Within MACE-MPA-0 (machine-learned potential), FeVSi2 (P21) is found to have a formation energy of -0.43 eV per atom.